Computed values

* tetragonal Y3Cu2Al(110) slab (P4/mmm), film thickness 9.7 Å: DFT-PBEsol work function 3.36 eV
* rhombohedral PtNi2Si4(11-20) slab (R-3m), film thickness 3.7 Å: DFT (LDA) work function 5.11 eV
* TaCo8 (I4/mmm), (110) surface, 10.6 Å film: DFT-r2SCAN work function 4.43 eV
* tetragonal ZrFe4Si2(100) slab (P4_2/mnm), film thickness 3.4 Å: DFT-r2SCAN (remark: doubtful) work function 4.35 eV
* rhombohedral Ru5Ni(10-10) slab (R32), film thickness 5.3 Å: BEEF-vdW work function 4.78 eV
* rhombohedral Ni3Cu(11-20) slab (R-3m), film thickness 4.9 Å: BEEF-vdW work function 4.63 eV
* MgSc4C2S (P-6m2), (11-20) surface, 5.0 Å film: r²SCAN+D3(BJ) work function 3.13 eV
* tetragonal YTi2Rh3(110) slab (P4/mmm), film thickness 8.7 Å: DFT-PBEsol work function 3.85 eV
* CaRuSn, thin film exposing the (100) face, thickness ≈ 9 Å, indices referred to the ordered cell, Y substituted for the outermost Ca: HISS work function 3.86 eV
* cubic ZrRuRhGa(110) slab (F-43m), film thickness 8.8 Å: DFT-r2SCAN work function 4.14 eV
* tetragonal Pt5Cu4(110) slab (I4/mmm), film thickness 11.4 Å: DFT-r2SCAN work function 5.42 eV
* monoclinic AuO(110) slab (P2_1/c), film thickness 14.0 Å: r²SCAN+D3(BJ) work function 6.41 eV
* hexagonal La3RhNi2Sn3(10-10) slab (P-62m), film thickness 19.2 Å: DFT-HSE06 work function 2.61 eV
* monoclinic IrRhAl4(010) slab (C2/m), film thickness 3.6 Å: r²SCAN+SOC work function 3.93 eV
* Mg4PtPdGe2 (P-6m2), (11-20) surface, 8.8 Å film: r²SCAN+SOC work function 4.14 eV
* hexagonal HfAuZn4(11-20) slab (P6/mmm), film thickness 6.4 Å: DFT-PBEsol work function 4.55 eV